{"compound": "β-InSe", "space_group": "P6_3/mmc", "method": "AMSET without the carriers' screening of phonons (r²SCAN's bands fitted to HSE06's, with spin-orbit coupling)", "polar optical phonon (POP) fraction of intrinsic electron scattering at 600 K [%]": 95, "AMSET peak σS² along the most favourable axis divided by σS² along the least favourable axis at equal n-type doping and 600 K": 1.3, "(S²σ)_max along the best-performing axis (n-type, T = 600 K, AMSET) [μW/(cm K²)]": 6.4, "electrical conductivity at an electron concentration of 10¹⁹ cm⁻³ and 600 K (AMSET) [S/cm]": 251, "μ_n from AMSET at 600 K and 10¹⁹ electrons/cm³ [cm²/(V s)]": 157}
{"compound": "As3GeW2", "space_group": "P-4m2", "method": "DFT (r2SCAN)", "E_form [eV per atom]": 0.34}
{"compound": "Ga4Sb2SeSn", "space_group": "I-4", "system": "temperature: 300", "method": "Boltzmann equation in r²SCAN+rVV10", "lattice thermal conductivity (κ_xx + κ_yy + κ_zz)/3 at 300 K (r2SCAN, BTE) [W/mK]": 9.05, "lowest directional κ_L at 300 K (r2SCAN, phonon BTE) [W/mK]": 8.43, "lattice thermal conductivity anisotropy ratio κ_max/κ_min at 300 K (BTE, r2SCAN)": 1.11, "⟨Γ/ω⟩ (phonon BTE, r2SCAN, 300 K) [%]": 1.00, "off-diagonal fraction κ_OD/κ_L at 300 K (BTE, r2SCAN) [%]": 0.94}
{"compound": "Ag3Cd", "space_group": "I4/mmm", "method": "DFT (PBEsol)", "line resistivity at 8 nm linewidth and 300 K (square cross-section, spin-orbit effects included) [μΩ-cm]": 13.8}
{"compound": "Cs3Cd2F7", "space_group": "I4/mmm", "method": "the Bethe-Salpeter equation for an X-ray absorption spectrum (on r²SCAN's bands)", "remark": "at one of F's 3 sites", "BSE absorption cross-section at the first F K-edge peak [Mb]": 1.29}
{"compound": "O9Ra3Y4", "space_group": "R32", "method": "DFT (r2SCAN)", "total magnetic moment per atom [μB per atom]": 0.00}
{"compound": "Ga4Ge2LaRh", "space_group": "P4/mmm", "method": "r²SCAN, harmonic", "lowest zone-centre optical mode frequency calculated with r2SCAN (negative if imaginary) [cm^-1]": 41, "highest q = 0 phonon frequency from the analytic part of the r2SCAN dynamical matrix [cm^-1]": 265, "lowest r2SCAN vibrational frequency among modes that double the unit cell (negative for an imaginary mode) [cm^-1]": 34, "largest imaginary phonon frequency (r2SCAN, given as negative, 0 if none) [cm^-1]": 0, "highest phonon frequency calculated with r2SCAN [cm^-1]": 268, "average phonon frequency ⟨ω⟩ calculated with r2SCAN [cm^-1]": 140}
{"compound": "AsMg2P3Pb2", "space_group": "C2", "method": "r²SCAN+rVV10", "κ_lat along the a axis at 300 K from the phonon Boltzmann equation in r2SCAN [W/mK]": 9.18, "κ_L along b at 300 K (r2SCAN, phonon BTE) [W/mK]": 7.65, "phonon thermal conductivity along the c axis at 300 K from r2SCAN Boltzmann transport calculations [W/mK]": 8.84, "Λ at κ_cum/κ_L = 0.5 (r2SCAN phonon BTE, 300 K) [nm]": 221.3, "r2SCAN-BTE orientationally averaged lattice thermal conductivity at 300 K in the isotopically pure limit [W/mK]": 8.59, "four-phonon scattering fraction for heat-carrying modes at 300 K from the Boltzmann transport equation with r2SCAN [%]": 11.0}
{"compound": "BiMnGaO5", "space_group": "Pbam", "system": "(121) surface", "method": "r²SCAN+U", "surface energy [J/m^2]": 1.02}
{"compound": "MgNi2Sn2(0001) surface", "space_group": "P-3m1", "system": "NSP calculation", "method": "DFT (r2SCAN)", "work function Φ [eV]": 4.69}
{"compound": "NiThY2", "space_group": "Pnma", "method": "r²SCAN, with independent particles", "k_film(193 nm)": 1.76, "n (film, λ = 193 nm)": 0.94}
{"compound": "GeNiO4Zn", "space_group": "P4_122", "system": "temperature: 300", "method": "Boltzmann equation in PET-OMat, on a structure that the potential relaxed and DFT didn't", "remark": "without scattering by spins", "average κ_L at 300 K (MLIP, BTE) [W/mK]": 16.48, "phonon thermal conductivity in the direction of highest conductivity at 300 K from Boltzmann transport calculations with an ML potential [W/mK]": 17.57, "lowest directional lattice thermal conductivity at 300 K from the Boltzmann transport equation with a machine-learning interatomic potential [W/mK]": 15.93, "lattice thermal conductivity anisotropy ratio κ_max/κ_min at 300 K (BTE, machine-learned potential)": 1.10, "κ_L,avg (300 K, isotopically pure, BTE, MLIP) [W/mK]": 16.88, "lattice thermal conductivity κ_a at 300 K (Boltzmann transport, ML potential) [W/mK]": 15.93}
{"compound": "B3Pd16", "space_group": "C2/c", "method": "DFT (r2SCAN)", "mass density [g/cm3]": 10.91, "energy above the convex hull of competing phases [meV/atom]": 0, "cohesive energy (E_coh) [eV per atom]": 4.65, "electronic density of states at the Fermi level N(E_F) [per eV per atom]": 0.33}
{"compound": "double perovskite Ba2MnMoO6", "space_group": "Fm-3m", "method": "r²SCAN+U", "remark": "without scattering by spins", "κ_L along a at 300 K (BTE, r2SCAN+U) [W/mK]": 3.61, "lattice contribution to the thermal conductivity along b at 300 K (Peierls–Boltzmann equation, r2SCAN with a Hubbard U correction) [W/mK]": 3.61, "c-axis lattice thermal conductivity at 300 K from the Boltzmann transport equation with r2SCAN+U [W/mK]": 3.61, "lattice thermal conductivity along the most conductive direction at 300 K (BTE, r2SCAN+U) [W/mK]": 3.61, "r2SCAN+U BTE mean phonon thermal conductivity at 300 K neglecting phonon-isotope scattering [W/mK]": 3.63}
{"compound": "Al12Mg16Th", "space_group": "I-43m", "method": "the Boltzmann equation for a metal (on r²SCAN's electron-phonon coupling, with PBEsol's spin-orbit correction)", "electronic mean free path ℓ at T = 300 K from r²SCAN, with any spin–orbit coupling correction included [nm]": 7.8, "resistivity due to electron-phonon scattering at 300 K [μΩ-cm]": 31.18, "r2SCAN resistivity of a square wire of width 8 nm at 300 K, including any spin-orbit correction [μΩ-cm]": 53.4, "τ_Drude (300 K, r2SCAN, SOC-corrected where applicable) [fs]": 10.5, "resistivity anisotropy ρ_max/ρ_min (r2SCAN, with any spin-orbit correction)": 1.00, "phonon-limited resistivity at 300 K along the most conductive direction (r2SCAN, with any spin-orbit correction) [μΩ-cm]": 31.18}
{"compound": "ilmenite-type MnO3Ti", "method": "Meep, on r²SCAN+U with the gap of HSE06", "wire-grid polarisation extinction ratio for 193 nm light [dB]": 34.7, "transmittance of the wire-grid polariser at a wavelength of 193 nm [%]": 26}